Calculated properties

We ran GLLB-SC on ordered Ge0.5Si0.5O2 [C2] ((001)-plane biaxial strain: -3.6%, cell clamped out of plane) and found that its calculated minimum direct band gap is 7.482 eV. When ordered AlP0.5As0.5 [P-4m2] (biaxially strained by +1.2% in the (001) plane) is calculated with HSE06@PBE, the calculated minimum direct band gap is 2.073 eV. We ran LAK on ordered Ge2.5Si0.5N4 [I-4] (biaxially strained by -3% in the (001) plane) and found that its calculated minimum direct band gap is 3.271 eV. We ran HSE06@PBE on Mg2Zn2S3Se [Amm2] (+2% biaxial strain in the (100) plane) and found that its calculated minimum direct band gap is 2.836 eV. We ran PBEsol+SOC on AgCuCl2 [P3m1] (at 4 GPa) and found that its calculated minimum direct band gap is 0.317 eV. We ran DFT (PBE) on HfSiC2 [P3m1] (-1.5% biaxial strain in the (11-20) plane) and found that its calculated minimum direct band gap is 0.966 eV. When Sr2Bi2O4BrCl [Amm2] ((001)-plane biaxial strain: -2.25%, cell clamped out of plane) is calculated with DFT (PBEsol), the calculated minimum direct band gap is 3.349 eV. When ScInGa2O6 [Cm] is calculated with HSE06 hybrid DFT, the calculated minimum direct band gap is 3.554 eV. When SnGeSTe [R3m] (under +1.12% shear between [1-100] and [0001]) is calculated with SCAN, the calculated minimum direct band gap is 0.425 eV. When CuAu-ordered GaAs0.5P0.5 (biaxially strained by +3% in the (001) plane) is calculated with PBE0@PBE, the calculated minimum direct band gap is 1.741 eV. Experiment gives GaAs0.5P0.5 (alloy, F-43m) a smallest direct gap of 2.04 eV (polycrystal, 1e+17 carriers per cm³, 300 K, electroreflectance). We ran GFN1-xTB (tight binding) on B6P5N [Cm] (under +3% shear between [100] and [010]) and found that its calculated minimum direct band gap is 2.355 eV. When PbSnTe2 [P4/mmm] ([001] axis strained uniaxially by +0.8%) is calculated with vdW-DF-cx (remark: doubtful: the gap is so narrow that the bands may be crossed or inverted), the calculated minimum direct band gap is 0.143 eV.